DFT results

Compound	Space group	System	Method	Remark	Result
Mn2FePtNi8	Cm, monoclinic	-1.6% (100) biaxial strain	DFT (r2SCAN)	-	density of states within about 0.4 eV of the Fermi level 0.508 states/eV per atom; spin polarisation near the Fermi level -34.31 %; largest spin moment on one atom 3.648 μB; energy relative to the unstrained cell 7.250 meV/atom; mean in-plane stress, positive in tension -6.413 GPa
Mn4GaAl3	Pmmm, orthorhombic	AFM stacking of FM (010) layers	DFT (PBEsol)	-	density of states within about 0.4 eV of the Fermi level 0.834 states/eV per atom; largest spin moment on one atom 2.538 μB; energy relative to the ferromagnetic start 109.9 meV per Mn atom
WCrO6	P4/nmm, tetragonal	pressure: 5 GPa	DFT (PBEsol)	doubtful: the cell isn't fully relaxed	density of states within about 0.4 eV of the Fermi level 0.133 states/eV per atom
Pt5Cu2Al7	Cmmm, orthorhombic	-	BEEF-vdW	-	density of states within about 0.4 eV of the Fermi level 0.254 states/eV per atom
In2Sb2B3N7	Imm2	on the lattice of In2Al2B3N7	optB88-vdW	-	density of states within about 0.4 eV of the Fermi level 0.097 states/eV per atom
Ru6Zn5P	Immm, orthorhombic	-	SG4	-	density of states within about 0.4 eV of the Fermi level 1.047 states/eV per atom
CuNiAl12	R-3, rhombohedral	-1.5% [11-20] uniaxial strain, lateral dimensions fixed	DFT (r2SCAN)	-	density of states within about 0.4 eV of the Fermi level 0.375 states/eV per atom
InSnCu2	P-3m1, trigonal	75% unlike-species pairs, P-3m1 ordering	DFT (LDA)	-	density of states within about 0.4 eV of the Fermi level 0.329 states/eV per atom; energy relative to the P-3m1 order with 50% unlike pairs -1.521 meV/atom
HfNbO4	P-421m, tetragonal	-	mBEEF	-	density of states within about 0.4 eV of the Fermi level 0.528 states/eV per atom
HfTiNi2Cu2In2	P-4m2, tetragonal	100% unlike-species pairs, P-4m2 ordering	DFT (PBEsol)	-	density of states within about 0.4 eV of the Fermi level 0.498 states/eV per atom
Sr4Au2O	P21/m, monoclinic	-	vdW-DF-C09	-	density of states within about 0.4 eV of the Fermi level 0.443 states/eV per atom
IrRhCoCu	P3m1, trigonal	parallel spin alignment	BEEF-vdW	-	density of states within about 0.4 eV of the Fermi level 1.000 states/eV per atom; spin polarisation near the Fermi level -6.90 %; largest spin moment on one atom 1.937 μB
La6Bi3PS2	C2/m, monoclinic	-	DFT (r2SCAN)	-	density of states within about 0.4 eV of the Fermi level 0.386 states/eV per atom
Ta7NbAu4	I4mm	-	HISS	-	density of states within about 0.4 eV of the Fermi level 0.475 states/eV per atom
TaWSn2S8	P3m1, trigonal	same cell size and shape as TaWV2S8	DFT (LDA)	-	density of states within about 0.4 eV of the Fermi level 0.309 states/eV per atom
Cu2ZnPbS4	Ama2, orthorhombic	-	DFT (LDA)	-	density of states within about 0.4 eV of the Fermi level 0.436 states/eV per atom